DFT results

At the r²SCAN level, Co3Ge2Mn (space group #164) shows an area-averaged γ of the equilibrium crystal shape (ECS) of 1.636 J/m², a largest {hkl} Wulff area fraction of 39 %, a degree of flatness of the equilibrium particle shape of 1.14, an elongation of the Wulff shape of 1, a sphericity of the equilibrium crystal shape of 0.93 and a formation energy of a 5 nm nanoparticle of -0.032 eV per atom.

At the PBEsol level, Ta3Nb5 (space group P4/mmm) shows an area-averaged γ of the equilibrium crystal shape (ECS) of 2.488 J/m², a degree of flatness of the equilibrium particle shape of 1, an elongation of the Wulff shape of 1.01, a sphericity of the equilibrium crystal shape of 0.95 and a formation energy of a 5 nm nanoparticle of 0.346 eV per atom.

According to r2SCAN+rVV10, hcp Gd (space group P63/mmc) has an area-averaged γ of the equilibrium crystal shape (ECS) of 1.113 J/m², a degree of flatness of the equilibrium particle shape of 1, an elongation of the Wulff shape of 1, a sphericity of the equilibrium crystal shape of 0.96 and a formation energy of a 5 nm nanoparticle of 0.289 eV per atom.

According to r2SCAN+rVV10, Mg4Pd5Sb4 (space group #215) has an area-averaged γ of the equilibrium crystal shape (ECS) of 1.124 J/m², a degree of flatness of the equilibrium particle shape of 1, an elongation of the Wulff shape of 1, a sphericity of the equilibrium crystal shape of 0.96 and a formation energy of a 5 nm nanoparticle of -0.458 eV per atom.

At the r2SCAN+D4 level, TbB (space group R-3m) shows an area-averaged γ of the equilibrium crystal shape (ECS) of 1.22 J/m², a largest {hkl} Wulff area fraction of 31 %, a degree of flatness of the equilibrium particle shape of 1.38, an elongation of the Wulff shape of 1, a sphericity of the equilibrium crystal shape of 0.94 and a formation energy of a 5 nm nanoparticle of -0.281 eV per atom.

At the r2SCAN+rVV10 level, As12BaRh4 (space group #204) shows an area-averaged γ of the equilibrium crystal shape (ECS) of 0.96 J/m², a degree of flatness of the equilibrium particle shape of 1, an elongation of the Wulff shape of 1, a sphericity of the equilibrium crystal shape of 0.91 and a formation energy of a 5 nm nanoparticle of -0.442 eV per atom.

According to r²SCAN, NaS5Sc4 (space group #166) has an area-averaged γ of the equilibrium crystal shape (ECS) of 0.58 J/m², a largest {hkl} Wulff area fraction of 93 %, a degree of flatness of the equilibrium particle shape of 1.07, an elongation of the Wulff shape of 1, a sphericity of the equilibrium crystal shape of 0.83 and a formation energy of a 5 nm nanoparticle of -1.976 eV per atom.